Computed values

| Crystal | Case | Method | Remark | log10[k(25 °C)/s⁻¹] for crossing the barrier | log10[k(250 °C)/s⁻¹] for crossing the barrier | log10[k(600 °C)/s⁻¹] for crossing the barrier |
|---|---|---|---|---|---|---|
| Si(111):Cl with one Cl per top Si | etch step (*Si)2SiCl2 → the surface without it + SiCl2(g) (SiCl2 leaving; once the site has reacted with 1 HCl), 1.15 nm² cell | transition-state theory on rev-vdW-DF2//r2SCAN+rVV10 | r2SCAN+rVV10 missed its lab check on barriers; includes the strain of a crowded layer; the products lie above the transition state | -13.1 | -1.2 | 5.2 |